Relaxed structures from a DFT study of an As dangling bond (backed by two Ga) near the interface of Al2O3 on As-terminated GaAs(001)

They can include metastable forms and reference structures, such as a clean host or a free molecule. Learned potentials proposed many of the starting structures, and made any amorphous part.

A reaction's end (Al56As56ClGa48H4O78, net moment 1 μB), relaxed in r2SCAN:
243
Lattice="11.3358 0 0 0 11.3358 0 -0.0883 -0.3394 31.3893" pbc="T T T"
As 9.627 3.462 0.055
As 3.634 3.533 0.275
As 1.123 6.536 0.281
As 7.529 7.293 0.33
As 0.871 0.403 0.385
H 0.054 5.48 0.509
As 10.324 10.026 0.561
As 4.85 10.154 0.744
As 6.557 0.59 0.927
Ga 8.567 5.27 1.409
Ga 11.158 2.517 1.635
Ga 2.698 5.272 1.702
Ga 5.369 2.676 1.766
Ga 0.029 8.067 1.823
Ga 5.885 8.173 1.883
Ga 2.747 11.017 1.897
Ga 8.567 10.939 2.082
As 7.06 3.968 3.019
As 4.223 6.74 3.059
As 9.827 6.677 3.131
As 1.307 3.852 3.162
As 4.112 1.164 3.297
As 9.924 1.161 3.301
As 1.426 9.487 3.265
As 7.133 9.535 3.453
Ga 5.631 5.327 4.507
Ga 8.397 2.566 4.587
Ga 11.257 5.293 4.566
Ga 2.853 8.068 4.626
Ga 11.318 10.974 4.645
Ga 2.693 2.543 4.692
Ga 8.531 8.042 4.725
Ga 5.595 11.03 4.668
As 7.037 1.11 6.034
As 9.836 3.925 6.036
As 4.202 3.953 6.009
As 1.376 6.682 6.008
As 4.202 9.554 6.043
As 1.347 1.063 6.09
As 7.005 6.685 6.054
As 9.913 9.55 6.065
Ga 5.598 2.514 7.425
Ga -0.004 8.127 7.44
Ga 8.456 10.987 7.449
Ga 11.239 2.488 7.465
Ga 2.782 5.319 7.472
Ga 8.428 5.301 7.476
Ga 5.619 8.146 7.465
Ga 2.788 10.975 7.465
As 4.206 1.081 8.846
As 9.87 6.739 8.842
As 9.847 1.07 8.898
As 1.343 3.897 8.881
As 7.008 3.886 8.873
As 4.188 6.747 8.895
As 1.381 9.544 8.863
As 7.033 9.571 8.878
Ga 2.783 2.475 10.277
Ga 8.405 2.484 10.309
Ga 5.604 5.303 10.284
Ga 11.249 5.331 10.289
Ga 8.462 8.133 10.277
Ga 2.77 8.161 10.32
Ga 5.612 11.015 10.283
Ga 11.299 10.959 10.263
As 1.39 1.026 11.674
As 7.006 1.075 11.744
As 4.189 3.899 11.704
As 9.785 3.954 11.704
As 1.339 6.731 11.718
As 7.048 6.691 11.691
As 4.18 9.615 11.704
As 9.876 9.555 11.679
Ga 11.253 2.481 12.956
Ga 5.62 8.148 13.01
Ga 2.757 5.303 13.12
Ga 11.249 8.138 13.135
Ga 8.473 10.969 13.093
Ga 5.586 2.51 13.172
Ga 2.814 11.027 13.205
Ga 8.366 5.3 13.258
As 9.872 1.135 14.408
As 1.315 3.798 14.404
As 7.041 9.496 14.435
As 4.234 6.775 14.453
As 9.836 6.758 14.625
As 1.321 9.572 14.55
As 4.218 1.139 14.657
As 6.931 3.863 14.733
Ga 11.172 5.098 15.841
Ga 2.829 8.178 15.889
Ga 5.815 11.006 15.898
Ga -0.013 11.157 15.858
Ga 8.492 2.381 16.035
Ga 8.377 8.185 16.031
Ga 2.686 2.564 16.068
Ga 5.366 5.309 16.077
As 1.774 6.2 16.956
As 9.46 10.145 17.13
As 4.276 9.652 17.188
As 7.595 0.474 17.446
As 9.992 3.695 17.411
As 1.379 0.983 17.483
As 3.495 4.472 17.484
As 6.966 6.722 17.531
H 0.275 2.03 17.722
Cl 4.923 1.951 18.061
H 1.249 6.536 18.333
Al 8.656 5.27 18.619
Al 10.041 9.9 19.456
Al 4.339 10.247 19.534
O 9.765 6.14 19.678
Al 6.411 7.429 19.789
O 10.926 8.38 19.893
O 2.615 10.348 20.083
O 5.428 0.202 20.204
O 8.231 4.356 20.169
O 2.266 7.505 20.228
O 5.125 8.742 20.176
O 8.447 10.145 20.186
Al 4.515 1.847 20.327
O 2.729 2.025 20.267
Al 7.281 0.104 20.429
Al 1.503 0.621 20.384
Al 1.24 9.11 20.359
O 0.092 10.687 20.398
O 5.546 3.341 20.494
O 5.161 6.267 20.483
O 8.248 1.612 20.593
O 0.259 1.997 20.628
O 0.386 4.654 20.607
Al 3.965 7.545 20.746
O 2.873 4.715 20.845
Al 1.579 5.929 20.798
O 7.798 7.753 20.819
Al 7.276 3.107 20.865
Al 1.566 3.287 20.948
Al 9.921 4.776 20.922
Al 9.644 7.444 20.908
Al 4.622 4.718 21.178
Al 9.995 1.685 21.311
Al 7.928 9.217 21.932
O 9.709 3.293 22.089
O 1.115 9.08 22.136
O 4.454 1.727 22.234
O 9.782 6.077 22.166
O 9.681 8.902 22.154
O 7.278 10.896 22.209
O 1.801 0.621 22.258
Al 10.993 10.15 22.389
O 10.17 0.414 22.506
O 1.336 6.39 22.515
O 3.778 7.706 22.477
O 7.043 2.937 22.639
Al 3.473 0.432 22.941
O 1.505 3.457 22.887
O 4.87 4.567 22.89
O 4.158 10.249 22.948
Al 2.088 7.933 23.024
O 6.709 8.506 23.19
Al 4.963 8.819 23.267
Al 5.438 2.631 23.406
Al 8.598 3.077 23.455
Al 1.392 1.8 23.552
Al 1.338 5.07 23.7
Al 7.548 0.239 23.819
Al 9.569 5.953 23.89
O 11.258 10.349 24.187
O 8.681 1.561 24.269
O 6.027 0.947 24.368
O 8.532 4.535 24.39
Al 10.094 0.417 24.54
O 2.806 1.145 24.457
O 8.788 7.402 24.467
O 0.016 1.806 24.602
Al 4.62 5.065 24.612
O 11.127 5.379 24.644
O 2.774 5.613 24.603
O 8.706 10.419 24.597
O 2.074 8.49 24.682
Al 6.748 7.67 24.843
O 4.952 3.316 24.944
O 4.946 8.247 24.945
O 6.31 5.94 25.053
Al 9.141 8.886 25.367
Al 0.805 9.533 25.41
Al 3.507 9.009 25.809
Al 7.533 4.905 25.857
Al 5.628 0.374 25.997
O 4.274 10.598 25.952
Al 2.887 0.558 26.151
O 7.591 8.516 26.282
O 10.756 8.76 26.301
Al 0.024 2.001 26.379
Al 2.745 6.036 26.389
O 1.935 10.369 26.399
O 10.35 0.528 26.502
O 4.165 5.042 26.502
Al 10.845 5.123 26.465
O 9.028 5.636 26.635
Al 4.749 3.383 26.719
O 4.481 1.519 26.841
O 1.747 1.883 26.811
O 7.011 0.065 26.922
O 10.649 3.475 26.958
O 6.577 3.832 26.96
O 1.144 5.627 26.976
O 3.183 7.689 26.972
Al 7.731 8.395 28.009
Al 11.139 8.69 28.117
Al 10.362 0.333 28.271
O 3.769 3.15 28.427
Al 8.863 5.654 28.415
O 7.444 6.732 28.511
Al 6.964 0.138 28.64
Al 1.767 2.373 28.561
O 9.43 8.603 28.626
Al 4.462 1.392 28.744
O 11.238 1.784 28.734
Al 6.832 3.569 28.734
O 10.57 5.504 28.727
O 1.06 7.626 28.695
O 0.213 10.349 28.67
Al 2.979 7.714 28.766
O 8.5 4.016 28.883
Al 1.063 5.745 28.916
O 5.163 -0.244 28.99
O 6.253 1.928 28.991
O 8.83 0.029 29.103
O 2.683 0.894 29.08
Al 10.578 3.542 29.092
O 2.929 5.905 29.082
O 1.1 3.901 29.155
O 7.138 9.544 29.233
O 4.863 7.796 29.293
O 5.676 4.855 29.395
O 2.958 9.434 29.381
Al 3.917 4.489 29.634
Al 1.768 10.754 29.56
Al 6.116 6.564 29.748
Al 4.77 9.551 29.743
Al 8.831 9.75 29.951
H 6.844 0.42 30.86

A reaction's end (Al56As56ClGa48H4O78, net moment 1 μB), relaxed in r2SCAN:
243
Lattice="11.3358 0 0 0 11.3358 0 -0.0883 -0.3394 31.3893" pbc="T T T"
As 9.636 3.472 0.055
As 3.636 3.539 0.28
As 1.129 6.544 0.274
As 7.543 7.311 0.323
As 0.877 0.414 0.38
H 0.061 5.488 0.512
As 10.332 10.036 0.564
As 4.858 10.166 0.74
As 6.566 0.602 0.92
Ga 8.58 5.288 1.401
Ga 11.167 2.533 1.634
Ga 2.708 5.289 1.695
Ga 5.38 2.69 1.758
Ga 0.038 8.082 1.814
Ga 5.896 8.191 1.878
Ga 2.755 11.034 1.889
Ga 8.575 10.956 2.078
As 7.068 3.989 3.007
As 9.836 6.697 3.122
As 4.23 6.761 3.051
As 1.314 3.874 3.155
As 4.12 1.183 3.287
As 9.931 1.179 3.296
As 1.434 9.504 3.254
As 7.139 9.556 3.448
Ga 5.64 5.349 4.494
Ga 8.404 2.59 4.575
Ga 11.264 5.316 4.558
Ga 2.861 8.093 4.617
Ga -0.008 10.991 4.633
Ga 2.704 2.567 4.679
Ga 8.539 8.063 4.714
Ga 5.599 11.054 4.658
As 7.04 1.139 6.022
As 4.209 3.981 5.995
As 9.84 3.951 6.024
As 1.38 6.711 5.997
As 7.011 6.709 6.04
As 4.201 9.587 6.032
As 1.356 1.088 6.072
As 9.918 9.574 6.054
Ga 5.605 2.546 7.413
Ga 11.247 2.51 7.442
Ga -0.001 8.153 7.431
Ga 5.623 8.179 7.44
Ga 8.46 11.016 7.431
Ga 8.433 5.329 7.464
Ga 2.788 5.35 7.454
Ga 2.791 11.012 7.459
As 4.215 1.119 8.84
As 9.871 6.768 8.833
As 9.85 1.1 8.876
As 1.348 3.922 8.852
As 7.012 3.92 8.864
As 4.191 6.789 8.869
As 1.37 9.589 8.851
As 7.032 9.602 8.854
Ga 2.79 2.524 10.261
Ga 8.417 2.514 10.288
Ga 11.253 5.343 10.26
Ga 5.609 5.356 10.259
Ga 2.775 8.213 10.285
Ga 8.452 8.167 10.257
Ga 11.277 10.989 10.261
Ga 5.628 11.051 10.269
As 1.383 1.072 11.642
As 7.038 1.102 11.732
As 4.197 3.966 11.68
As 9.786 3.98 11.694
As 7.049 6.732 11.683
As 1.342 6.766 11.655
As 9.832 9.591 11.681
As 4.185 9.66 11.68
Ga 11.253 2.505 12.945
Ga 5.626 8.204 12.99
Ga 5.629 2.578 13.106
Ga 2.773 5.395 13.086
Ga 11.211 8.122 13.058
Ga 8.367 5.331 13.248
Ga 8.455 10.999 13.155
Ga 2.804 11.084 13.159
As 1.287 3.916 14.334
As 1.303 9.549 14.414
As 9.915 1.156 14.451
As 4.254 6.853 14.457
As 6.947 9.556 14.505
As 4.226 1.248 14.561
As 9.822 6.793 14.619
As 6.95 3.888 14.727
Ga 2.781 8.243 15.839
Ga -0.033 11.005 15.82
Ga 2.802 2.82 15.896
Ga 11.147 5.121 15.852
Ga 5.67 11.122 15.934
Ga 8.343 8.206 16.023
Ga 8.516 2.408 16.063
Ga 5.406 5.376 16.056
H 2.076 1.645 16.883
As 1.752 6.276 16.916
As 9.408 10.155 17.143
As 3.698 10.12 17.197
As 10.132 3.593 17.436
As 7.542 0.491 17.454
As 3.51 4.603 17.461
As 7.051 6.659 17.53
As 1.601 0.092 17.629
Cl 4.895 2.011 18.063
H 1.254 6.643 18.29
Al 8.744 5.186 18.595
Al 10.05 9.875 19.462
Al 4.314 10.237 19.565
O 9.794 6.094 19.685
Al 6.427 7.374 19.76
O 10.911 8.348 19.89
O 5.114 8.695 20.039
O 5.43 0.183 20.198
O 8.267 4.302 20.154
O 2.261 7.449 20.222
O 8.447 10.116 20.184
Al 4.521 1.828 20.333
O 2.73 1.959 20.273
O 2.65 10.279 20.254
Al 7.287 0.078 20.43
Al 1.231 9.058 20.37
Al 1.514 0.551 20.453
O 5.563 3.317 20.506
O 5.166 6.243 20.481
O 0.08 10.64 20.471
O 8.261 1.576 20.605
O 0.27 1.939 20.632
O 0.403 4.603 20.618
Al 3.966 7.528 20.71
O 2.892 4.654 20.839
Al 1.601 5.872 20.809
O 7.796 7.718 20.807
Al 7.294 3.076 20.868
Al 9.941 4.736 20.934
Al 9.643 7.406 20.904
Al 1.576 3.231 20.951
Al 4.638 4.694 21.187
Al 10.005 1.643 21.326
Al 7.926 9.182 21.925
O 9.726 3.255 22.1
O 4.462 1.709 22.24
O 9.789 6.042 22.169
O 9.669 8.861 22.159
O 1.087 9.007 22.151
O 7.275 10.863 22.209
O 1.808 0.592 22.305
O 3.791 7.71 22.444
Al 10.982 10.106 22.395
O 10.163 0.379 22.531
O 1.368 6.34 22.52
O 7.058 2.914 22.643
O 1.52 3.422 22.9
O 4.884 4.549 22.897
Al 3.492 0.412 22.962
Al 2.101 7.894 23.024
O 4.196 10.239 22.987
O 6.714 8.467 23.183
Al 4.973 8.79 23.277
Al 5.452 2.611 23.411
Al 8.611 3.047 23.464
Al 1.41 1.777 23.587
Al 1.356 5.033 23.714
Al 7.555 0.211 23.819
Al 9.582 5.925 23.895
O 11.255 10.308 24.195
O 8.684 1.534 24.283
O 6.036 0.923 24.372
O 8.546 4.506 24.396
Al 10.099 0.387 24.546
O 2.833 1.131 24.48
O 8.796 7.374 24.47
O 0.024 1.775 24.62
Al 4.637 5.043 24.622
O 2.791 5.587 24.613
O 8.707 10.391 24.601
O 11.141 5.353 24.65
O 2.094 8.46 24.681
Al 6.766 7.64 24.842
O 4.957 8.211 24.948
O 4.969 3.295 24.95
O 6.325 5.912 25.057
Al 9.155 8.861 25.366
Al 0.819 9.498 25.409
Al 3.522 8.984 25.812
Al 7.547 4.878 25.86
Al 5.64 0.352 26.002
O 4.29 10.57 25.975
Al 2.9 0.531 26.168
O 7.603 8.493 26.281
O 10.768 8.728 26.305
Al 0.027 1.971 26.398
Al 2.761 6.013 26.397
O 1.945 10.342 26.396
O 10.351 0.499 26.514
O 4.182 5.02 26.511
Al 10.857 5.103 26.473
O 9.038 5.615 26.635
Al 4.764 3.361 26.724
O 4.494 1.498 26.848
O 1.754 1.857 26.821
O 7.025 0.048 26.928
O 10.657 3.454 26.967
O 6.59 3.809 26.966
O 1.159 5.603 26.979
O 3.195 7.667 26.977
Al 7.74 8.379 28.007
Al 11.147 8.671 28.12
Al 10.366 0.308 28.282
O 3.781 3.132 28.433
Al 8.872 5.639 28.413
O 7.453 6.715 28.511
Al 6.974 0.121 28.644
Al 1.776 2.354 28.568
O 9.437 8.587 28.631
Al 4.474 1.376 28.749
O 11.243 1.763 28.735
Al 6.843 3.553 28.739
O 10.581 5.491 28.719
O 1.07 7.608 28.695
O 0.223 10.328 28.676
Al 2.987 7.698 28.769
O 8.512 4.001 28.883
Al 1.073 5.727 28.916
O 5.173 -0.258 28.993
O 6.264 1.913 28.998
O 8.835 0.007 29.116
O 2.695 0.877 29.087
Al 10.585 3.525 29.084
O 2.939 5.887 29.082
O 1.106 3.883 29.157
O 7.141 9.524 29.232
O 4.87 7.779 29.298
O 5.689 4.84 29.402
O 2.967 9.418 29.384
Al 3.93 4.476 29.634
Al 1.777 10.737 29.564
Al 6.127 6.552 29.749
Al 4.781 9.536 29.742
Al 8.831 9.723 29.96
H 6.854 0.429 30.854

A reaction's end (Al56As56ClGa48H4O78, net moment 1 μB), relaxed in r2SCAN under constraints:
243
Lattice="11.3358 0 0 0 11.3358 0 -0.0883 -0.3394 31.3893" pbc="T T T"
As 9.635 3.472 0.056
As 3.635 3.54 0.279
As 1.128 6.544 0.275
As 7.54 7.31 0.324
As 0.877 0.413 0.379
H 0.061 5.488 0.512
As 10.331 10.036 0.564
As 4.856 10.166 0.74
As 6.564 0.602 0.92
Ga 8.579 5.288 1.403
Ga 11.166 2.532 1.634
Ga 2.707 5.289 1.696
Ga 5.378 2.689 1.759
Ga 0.037 8.082 1.815
Ga 5.894 8.191 1.879
Ga 2.753 11.034 1.89
Ga 8.573 10.957 2.078
As 7.066 3.989 3.008
As 9.834 6.697 3.124
As 4.228 6.762 3.052
As 1.312 3.874 3.156
As 4.117 1.184 3.288
As 9.929 1.179 3.297
As 1.432 9.504 3.256
As 7.137 9.557 3.449
Ga 5.638 5.349 4.496
Ga 8.401 2.591 4.577
Ga 11.262 5.316 4.559
Ga 2.858 8.093 4.619
Ga -0.011 10.992 4.635
Ga 2.701 2.568 4.681
Ga 8.537 8.064 4.715
Ga 5.597 11.055 4.66
As 7.037 1.139 6.024
As 4.206 3.981 5.997
As 9.837 3.952 6.026
As 1.377 6.711 5.999
As 7.008 6.71 6.042
As 4.199 9.587 6.034
As 1.353 1.088 6.074
As 9.915 9.575 6.056
Ga 5.602 2.547 7.416
Ga 11.244 2.51 7.444
Ga -0.004 8.154 7.433
Ga 5.62 8.179 7.442
Ga 8.456 11.016 7.433
Ga 8.43 5.33 7.466
Ga 2.785 5.35 7.456
Ga 2.788 11.012 7.461
As 4.211 1.12 8.843
As 9.868 6.769 8.835
As 9.847 1.101 8.878
As 1.345 3.923 8.854
As 7.009 3.921 8.866
As 4.188 6.789 8.871
As 1.367 9.588 8.854
As 7.029 9.603 8.857
Ga 2.785 2.524 10.265
Ga 8.415 2.515 10.291
Ga 11.25 5.344 10.263
Ga 5.606 5.357 10.262
Ga 2.771 8.212 10.288
Ga 8.449 8.168 10.26
Ga 11.273 10.988 10.263
Ga 5.623 11.051 10.272
As 1.377 1.072 11.645
As 7.035 1.102 11.734
As 4.194 3.966 11.682
As 9.784 3.982 11.697
As 7.046 6.733 11.686
As 1.339 6.766 11.66
As 9.83 9.591 11.685
As 4.18 9.66 11.682
Ga 11.248 2.505 12.949
Ga 5.622 8.205 12.993
Ga 5.627 2.579 13.106
Ga 2.77 5.393 13.09
Ga 11.209 8.122 13.062
Ga 8.451 11 13.157
Ga 2.797 11.082 13.161
Ga 8.366 5.334 13.251
As 1.287 3.911 14.34
As 1.297 9.548 14.423
As 9.907 1.159 14.455
As 4.25 6.854 14.46
As 6.946 9.553 14.507
As 4.222 1.245 14.557
As 9.822 6.793 14.626
As 6.947 3.891 14.726
Ga 2.776 8.239 15.847
Ga -0.043 11.007 15.825
Ga 2.807 2.815 15.899
Ga 11.146 5.117 15.856
Ga 5.66 11.117 15.928
Ga 8.347 8.212 16.031
Ga 8.505 2.411 16.069
Ga 5.407 5.378 16.056
H 2.085 1.645 16.894
As 1.756 6.264 16.924
As 9.393 10.171 17.149
As 3.695 10.12 17.2
As 10.127 3.59 17.439
As 7.503 0.508 17.462
As 3.522 4.593 17.464
As 7.051 6.661 17.53
As 1.596 0.093 17.63
Cl 4.972 2.011 18.052
H 1.255 6.624 18.299
Al 8.744 5.187 18.595
Al 10.05 9.876 19.459
Al 4.315 10.234 19.567
O 9.796 6.094 19.683
Al 6.429 7.374 19.761
O 10.911 8.349 19.887
O 5.116 8.694 20.041
O 5.428 0.181 20.199
O 8.268 4.304 20.155
O 2.262 7.449 20.222
O 8.446 10.115 20.184
Al 4.528 1.828 20.329
O 2.738 1.959 20.258
O 2.651 10.276 20.253
Al 7.287 0.078 20.431
Al 1.518 0.55 20.444
Al 1.231 9.057 20.368
O 5.565 3.318 20.506
O 5.167 6.243 20.481
O 0.081 10.64 20.469
O 8.263 1.576 20.603
O 0.275 1.939 20.627
O 0.406 4.602 20.615
Al 3.967 7.528 20.711
O 2.895 4.654 20.836
Al 1.602 5.872 20.807
O 7.797 7.717 20.807
Al 7.297 3.076 20.866
Al 1.581 3.23 20.945
Al 9.944 4.736 20.932
Al 9.645 7.406 20.903
Al 4.639 4.695 21.187
Al 10.01 1.643 21.322
Al 7.928 9.183 21.924
O 9.73 3.255 22.097
O 1.088 9.007 22.149
O 4.464 1.711 22.237
O 9.792 6.042 22.168
O 9.671 8.862 22.158
O 7.276 10.864 22.209
O 1.814 0.596 22.297
O 3.792 7.709 22.444
Al 10.984 10.106 22.392
O 10.166 0.38 22.528
O 1.37 6.34 22.518
O 7.061 2.913 22.642
O 1.523 3.422 22.895
O 4.887 4.55 22.897
Al 3.495 0.413 22.958
Al 2.102 7.894 23.022
O 4.199 10.239 22.982
O 6.716 8.468 23.182
Al 4.974 8.791 23.276
Al 5.454 2.611 23.409
Al 8.614 3.046 23.461
Al 1.412 1.777 23.581
Al 1.357 5.032 23.711
Al 7.557 0.211 23.818
Al 9.584 5.925 23.893
O 11.259 10.31 24.192
O 8.687 1.534 24.281
O 6.037 0.924 24.37
O 8.548 4.506 24.393
Al 10.102 0.387 24.542
O 2.833 1.129 24.477
O 8.799 7.373 24.468
O 0.027 1.776 24.615
Al 4.639 5.043 24.621
O 11.143 5.352 24.648
O 2.792 5.586 24.611
O 8.71 10.391 24.599
O 2.095 8.461 24.679
Al 6.767 7.639 24.841
O 4.97 3.295 24.949
O 4.958 8.211 24.947
O 6.327 5.912 25.056
Al 9.157 8.86 25.364
Al 0.821 9.499 25.407
Al 3.523 8.983 25.811
Al 7.549 4.877 25.858
Al 5.641 0.352 26
O 4.291 10.57 25.971
Al 2.901 0.531 26.165
O 7.604 8.492 26.279
O 10.77 8.729 26.303
Al 0.029 1.972 26.392
Al 2.762 6.013 26.395
O 1.947 10.341 26.395
O 10.354 0.501 26.511
O 4.183 5.021 26.509
Al 10.858 5.102 26.47
O 9.04 5.613 26.634
Al 4.765 3.361 26.723
O 4.494 1.497 26.846
O 1.755 1.856 26.82
O 7.026 0.047 26.926
O 10.66 3.453 26.965
O 6.592 3.809 26.964
O 1.16 5.603 26.978
O 3.196 7.667 26.976
Al 7.742 8.379 28.006
Al 11.15 8.671 28.118
Al 10.368 0.31 28.279
O 3.785 3.132 28.431
Al 8.874 5.638 28.412
O 7.455 6.715 28.511
Al 6.975 0.12 28.642
Al 1.773 2.352 28.567
O 9.439 8.588 28.629
Al 4.475 1.376 28.747
O 11.244 1.763 28.737
Al 6.844 3.553 28.738
O 10.582 5.49 28.719
O 1.071 7.608 28.694
O 0.225 10.329 28.674
Al 2.988 7.697 28.768
O 8.514 4 28.881
Al 1.075 5.727 28.915
O 5.174 -0.259 28.991
O 6.266 1.912 28.996
O 8.837 0.008 29.113
O 2.696 0.878 29.086
Al 10.586 3.525 29.086
O 2.94 5.887 29.082
O 1.108 3.883 29.157
O 7.144 9.525 29.23
O 4.871 7.78 29.297
O 5.691 4.841 29.401
O 2.967 9.418 29.384
Al 3.931 4.475 29.633
Al 1.778 10.738 29.564
Al 6.128 6.552 29.748
Al 4.781 9.536 29.742
Al 8.833 9.725 29.957
H 6.85 0.429 30.853

A reaction's end (Al56As56ClGa48H4O78, net moment 1 μB), relaxed in r2SCAN:
243
Lattice="11.3358 0 0 0 11.3358 0 -0.0883 -0.3394 31.3893" pbc="T T T"
As 9.636 3.462 0.056
As 3.652 3.515 0.269
As 1.136 6.52 0.275
As 7.558 7.301 0.304
As 0.889 0.394 0.386
H 0.072 5.464 0.52
As 10.341 10.013 0.552
As 4.873 10.142 0.741
As 6.584 0.577 0.922
Ga 8.597 5.275 1.4
Ga 11.185 2.508 1.618
Ga 2.726 5.261 1.693
Ga 5.403 2.669 1.752
Ga 0.057 8.062 1.813
Ga 5.92 8.168 1.873
Ga 2.779 11.011 1.887
Ga 8.6 10.929 2.08
As 7.1 3.959 3.003
As 4.266 6.724 3.043
As 9.867 6.667 3.122
As 1.343 3.835 3.151
As 1.469 9.472 3.249
As 9.966 1.149 3.29
As 4.155 1.153 3.284
As 7.173 9.522 3.447
Ga 5.679 5.314 4.492
Ga 8.446 2.558 4.572
Ga 11.303 5.28 4.554
Ga 2.901 8.056 4.609
Ga 0.032 10.96 4.627
Ga 2.744 2.533 4.678
Ga 8.578 8.03 4.714
Ga 5.64 11.022 4.657
As 7.097 1.094 6.019
As 4.263 3.934 5.993
As 9.894 3.906 6.024
As 1.435 6.662 5.993
As 7.062 6.663 6.039
As 4.255 9.539 6.027
As 9.974 9.53 6.048
As 1.41 1.039 6.069
Ga 5.667 2.5 7.411
Ga 11.313 2.466 7.44
Ga 0.06 8.107 7.424
Ga 5.682 8.133 7.44
Ga 8.524 10.97 7.428
Ga 2.852 5.301 7.453
Ga 8.493 5.285 7.462
Ga 2.847 10.955 7.457
As 4.281 1.06 8.828
As 9.945 6.715 8.827
As 9.936 1.039 8.87
As 1.426 3.866 8.855
As 7.086 3.864 8.862
As 4.265 6.729 8.87
As 1.447 9.515 8.857
As 7.107 9.546 8.85
Ga 2.872 2.457 10.262
Ga 8.513 2.459 10.272
Ga 0.003 5.298 10.256
Ga 5.69 5.3 10.262
Ga 2.849 8.131 10.302
Ga 8.534 8.111 10.255
Ga 0.032 10.927 10.26
Ga 5.698 10.993 10.253
As 1.488 0.99 11.651
As 7.126 1.043 11.693
As 4.284 3.898 11.68
As 9.895 3.918 11.679
As 1.429 6.682 11.696
As 7.146 6.665 11.683
As 9.934 9.521 11.679
As 4.276 9.582 11.672
Ga 0.018 2.433 12.931
Ga 5.708 8.123 12.989
Ga 5.77 2.543 13.076
Ga 2.849 5.276 13.127
Ga -0.021 8.076 13.094
Ga 8.535 10.932 13.11
Ga 8.494 5.269 13.236
Ga 2.921 10.992 13.173
As 9.967 1.108 14.391
As 1.408 3.742 14.405
As 4.418 1.154 14.508
As 4.338 6.76 14.455
As 1.415 9.493 14.486
As 7.085 9.46 14.469
As 9.961 6.697 14.639
As 7.09 3.836 14.703
Ga 0.07 11.071 15.793
Ga 2.934 2.534 15.919
Ga 11.272 5.004 15.899
Ga 2.895 8.135 15.88
Ga 5.862 11.03 15.887
Ga 5.532 5.29 16.034
Ga 8.461 8.117 16.015
Ga 8.645 2.365 16.07
As 1.944 6.068 16.964
As 3.88 10.077 17.107
As 9.546 10.069 17.096
As 7.712 0.415 17.413
As 2.2 0.646 17.436
As 3.715 4.375 17.438
As 10.174 3.589 17.504
As 7.057 6.684 17.514
Cl 6.602 3.026 18.221
H 3.501 1.088 18.312
H 1.477 6.353 18.375
Al 8.682 5.167 18.623
Al 10.032 9.893 19.442
Al 4.279 10.333 19.488
O 9.746 6.133 19.679
Al 6.377 7.423 19.735
O 10.892 8.381 19.926
O 5.072 8.784 20.04
O 5.377 0.35 20.092
O 8.209 4.406 20.249
O 2.21 7.541 20.232
O 8.436 10.143 20.157
O 2.598 10.372 20.173
Al 7.292 0.132 20.345
O 2.662 2.033 20.345
Al 1.194 9.131 20.385
O 0.081 10.699 20.361
Al 1.461 0.615 20.516
O 5.096 6.307 20.459
O 8.255 1.619 20.551
Al 4.393 1.825 20.585
O 0.231 1.992 20.65
Al 7.139 3.084 20.562
O 5.318 3.322 20.569
O 0.329 4.674 20.65
Al 3.921 7.613 20.705
O 2.795 4.75 20.843
Al 1.509 5.967 20.81
O 7.739 7.765 20.793
Al 9.588 7.439 20.897
Al 1.494 3.318 20.985
Al 9.868 4.788 20.967
Al 4.531 4.775 21.198
Al 9.951 1.701 21.315
Al 7.87 9.227 21.898
O 9.719 3.3 22.109
O 7.202 10.908 22.136
O 9.736 6.106 22.185
O 9.611 8.903 22.16
O 1.056 9.103 22.163
O 1.746 0.615 22.349
O 4.361 1.692 22.367
O 3.742 7.741 22.444
Al 10.914 10.13 22.434
O 10.135 0.407 22.497
O 6.967 2.907 22.488
O 1.297 6.42 22.534
O 1.467 3.474 22.923
O 4.81 4.604 22.905
Al 2.056 7.96 23.031
O 4.117 10.243 22.988
Al 3.397 0.4 23.075
O 6.67 8.517 23.181
Al 4.929 8.812 23.281
Al 5.427 2.674 23.389
Al 8.487 3.093 23.353
Al 1.338 1.829 23.612
Al 1.291 5.097 23.721
Al 7.486 0.251 23.756
Al 9.508 5.951 23.903
O 8.61 1.583 24.2
O 11.175 10.341 24.224
O 8.446 4.528 24.348
O 5.986 0.934 24.371
Al 10.017 0.443 24.54
O 2.73 1.155 24.539
O 8.735 7.411 24.478
O -0.051 1.81 24.636
Al 4.587 5.083 24.63
O 2.735 5.636 24.618
O 8.634 10.44 24.57
O 11.073 5.386 24.659
O 2.044 8.523 24.689
Al 6.732 7.674 24.842
O 4.972 3.334 24.945
O 4.915 8.243 24.952
O 6.269 5.952 25.067
Al 9.103 8.915 25.355
Al 0.761 9.545 25.436
Al 7.485 4.887 25.841
Al 3.48 9.004 25.82
Al 5.6 0.369 26.002
O 4.231 10.599 25.979
Al 2.841 0.558 26.22
O 7.557 8.543 26.28
O 10.711 8.759 26.315
Al -0.037 1.993 26.416
Al 2.712 6.032 26.406
O 1.883 10.374 26.44
O 10.273 0.529 26.523
O 4.127 5.029 26.504
Al 10.803 5.125 26.482
O 8.978 5.615 26.615
Al 4.729 3.378 26.721
O 1.692 1.892 26.837
O 6.975 0.066 26.945
O 4.453 1.522 26.851
O 10.601 3.477 26.99
O 6.548 3.83 26.974
O 1.111 5.62 26.98
O 3.153 7.686 26.979
Al 7.695 8.405 28.002
Al 11.098 8.685 28.13
Al 10.312 0.319 28.293
O 3.744 3.153 28.434
Al 8.821 5.658 28.396
O 7.406 6.736 28.49
Al 1.72 2.372 28.58
O 9.387 8.601 28.638
Al 6.93 0.144 28.66
O 11.191 1.774 28.742
Al 6.805 3.573 28.745
O 10.533 5.524 28.697
O 1.03 7.627 28.702
O 0.176 10.343 28.683
Al 4.436 1.404 28.761
Al 2.952 7.712 28.774
O 8.474 4.024 28.894
Al 1.029 5.745 28.917
O 5.132 -0.232 29.012
O 6.229 1.935 29.009
O 8.787 0.009 29.134
O 2.652 0.891 29.068
Al 10.532 3.543 29.075
O 2.9 5.899 29.073
O 1.054 3.903 29.162
O 7.084 9.53 29.242
O 4.835 7.785 29.301
O 5.654 4.861 29.404
O 2.945 9.432 29.384
Al 3.897 4.493 29.633
Al 1.746 10.744 29.551
Al 6.101 6.567 29.746
Al 4.767 9.545 29.74
Al 8.78 9.721 29.979
H 6.872 0.404 30.856
